CoBaS2O8 (space group #12), neutral native cobalt interstitial, 36-atom cell by HSE06 hybrid DFT → theoretical widest gap near the Fermi level 1.025 eV, theoretical gap between filled and empty levels 0.259 eV, net spin moment of the cell 10 μB, largest spin moment on one atom 2.659 μB
Sn4CoRuCa2 (space group #6) by HSE06 hybrid DFT → theoretical band gap 0.0 eV
Ag4TeO4S (space group #198) by HSE06 hybrid DFT → theoretical widest gap near the Fermi level 1.819 eV, theoretical gap between filled and empty levels 1.819 eV
W3NbS6Se2 (space group #44) by HSE06+D3(BJ) (remark: doubtful) → density of states within about 0.4 eV of the Fermi level 0.191 states/eV per atom